Within r2SCAN meta-GGA, monoclinic Hf₄Sn₂N₃ in C2/m is found to have an elongation of the equilibrium shape of 1.01, a flatness of the equilibrium shape of 3.88, a share of the equilibrium shape on its main form of face of 65 %, a mean surface energy of the equilibrium shape of 0.64 J/m², a formation energy of a 5 nm particle of -1.165 eV per atom and a sphericity of the equilibrium shape of 0.65.
CuPt-ordered In₂SbAs was studied in r2SCAN+rVV10, where its elongation of the equilibrium shape equals 1.05, its flatness of the equilibrium shape equals 1, its share of the equilibrium shape on its main form of face equals 46 %, its mean surface energy of the equilibrium shape equals 0.59 J/m², its formation energy of a 5 nm particle equals -0.105 eV per atom and its sphericity of the equilibrium shape equals 0.93.
marcasite LiO₂ was studied in r2SCAN+rVV10, where its elongation of the equilibrium shape equals 1.35, its flatness of the equilibrium shape equals 1.5, its share of the equilibrium shape on its main form of face equals 75 %, its mean surface energy of the equilibrium shape equals 0.46 J/m² and its formation energy of a 5 nm particle equals -0.998 eV per atom.
Within r2SCAN+rVV10, tetragonal Cs₂Ca₆Au₂PbSb₃ in I4mm is found to have an elongation of the equilibrium shape of 1, a flatness of the equilibrium shape of 3.28, a share of the equilibrium shape on its main form of face of 59 %, a mean surface energy of the equilibrium shape of 0.38 J/m², a formation energy of a 5 nm particle of -0.787 eV per atom and a sphericity of the equilibrium shape of 0.74.
Within r2SCAN+rVV10, monoclinic In₅Se in C2/m is found to have an elongation of the equilibrium shape of 1.06, a flatness of the equilibrium shape of 1.13, a share of the equilibrium shape on its main form of face of 45 %, a mean surface energy of the equilibrium shape of 0.47 J/m², a formation energy of a 5 nm particle of -0.055 eV per atom and a sphericity of the equilibrium shape of 0.91.
Within r2SCAN meta-GGA, rhombohedral TlBa₂ReO₆ in R3̄ is found to have an elongation of the equilibrium shape of 1, a flatness of the equilibrium shape of 1.01, a share of the equilibrium shape on its main form of face of 43 %, a mean surface energy of the equilibrium shape of 0.37 J/m², a formation energy of a 5 nm particle of -2.192 eV per atom and a sphericity of the equilibrium shape of 0.93.
Within r2SCAN+rVV10, SrAg2Au4 in I4/mmm is found to have an elongation of the equilibrium shape of 1.07, a flatness of the equilibrium shape of 1, a share of the equilibrium shape on its main form of face of 26 %, a mean surface energy of the equilibrium shape of 1.06 J/m², a formation energy of a 5 nm particle of -0.206 eV per atom and a sphericity of the equilibrium shape of 0.97.
Within r2SCAN+rVV10, tetragonal Cs₂NaTaTe₄ in P4₂/nnm (remark: with most of the surface rearranged) is found to have an elongation of the equilibrium shape of 1.24, a flatness of the equilibrium shape of 1, a share of the equilibrium shape on its main form of face of 59 %, a mean surface energy of the equilibrium shape of 0.26 J/m², a formation energy of a 5 nm particle of -0.813 eV per atom and a sphericity of the equilibrium shape of 0.93.
La9In3C2 in P-3m1 was studied in r2SCAN+rVV10, where its elongation of the equilibrium shape equals 1, its flatness of the equilibrium shape equals 1.09, its share of the equilibrium shape on its main form of face equals 25 %, its mean surface energy of the equilibrium shape equals 0.97 J/m², its formation energy of a 5 nm particle equals -0.254 eV per atom and its sphericity of the equilibrium shape equals 0.95.
Within r2SCAN meta-GGA, D023 MnPd3 in I4/mmm is found to have an elongation of the equilibrium shape of 1.01, a flatness of the equilibrium shape of 1, a mean surface energy of the equilibrium shape of 1.59 J/m², a formation energy of a 5 nm particle of -0.175 eV per atom and a sphericity of the equilibrium shape of 0.93.
Within r2SCAN meta-GGA, PdCrO2 in R-3m is found to have an elongation of the equilibrium shape of 1.37, a flatness of the equilibrium shape of 1, a mean surface energy of the equilibrium shape of 1.48 J/m², a formation energy of a 5 nm particle of -1.554 eV per atom and a sphericity of the equilibrium shape of 0.89.
TaV2C in Cmcm was studied in r2SCAN meta-GGA, where its elongation of the equilibrium shape equals 1.02, its flatness of the equilibrium shape equals 1.14, its share of the equilibrium shape on its main form of face equals 18 %, its mean surface energy of the equilibrium shape equals 3.15 J/m², its formation energy of a 5 nm particle equals -0.151 eV per atom and its sphericity of the equilibrium shape equals 0.96.
Within r2SCAN meta-GGA, tetragonal Th₂SnO₅ in P4/nmm is found to have an elongation of the equilibrium shape of 1, a flatness of the equilibrium shape of 8.45, a share of the equilibrium shape on its main form of face of 80 %, a mean surface energy of the equilibrium shape of 0.30 J/m² and a sphericity of the equilibrium shape of 0.48.
triclinic Mg₂₀Sb₁₃ in P1̄ was studied in r2SCAN+rVV10, where its elongation of the equilibrium shape equals 1.01, its flatness of the equilibrium shape equals 1.06, its share of the equilibrium shape on its main form of face equals 24 %, its mean surface energy of the equilibrium shape equals 0.49 J/m², its formation energy of a 5 nm particle equals -0.299 eV per atom and its sphericity of the equilibrium shape equals 0.88.
Within r2SCAN+rVV10, tetragonal InSn₂Sb in I4̄2d is found to have an elongation of the equilibrium shape of 1, a flatness of the equilibrium shape of 1.03, a share of the equilibrium shape on its main form of face of 53 %, a mean surface energy of the equilibrium shape of 0.56 J/m², a formation energy of a 5 nm particle of 0.169 eV per atom and a sphericity of the equilibrium shape of 0.95.
Within r2SCAN+rVV10, monoclinic CsSc₁₆Te₂₀ in C2/m is found to have an elongation of the equilibrium shape of 1.07, a flatness of the equilibrium shape of 1.2, a share of the equilibrium shape on its main form of face of 33 %, a mean surface energy of the equilibrium shape of 0.65 J/m², a formation energy of a 5 nm particle of -1.284 eV per atom and a sphericity of the equilibrium shape of 0.90.